{"compound": "Am2CoAl4Ge2", "space_group": "I4/mmm", "system": "(001) surface", "method": "r²SCAN", "specific surface energy [J/m²]": 0.60}
{"compound": "o-trizirconium tetranitride", "system": "(100) facet", "method": "r²SCAN", "specific surface energy [J/m²]": 1.59}